When PtPdNi2Si2 [P4mm, no. 99] is calculated with MACE-MPA-0 (machine-learned potential), the C44 is 49.76 GPa, the VRH Poisson's ratio is 0.382, the longitudinal wave speed c_L in a polycrystal is 4.892 km s⁻¹, the polycrystalline transverse sound velocity is 2.138 km s⁻¹ and the Debye temperature from elastic wave velocities is 306.9 K.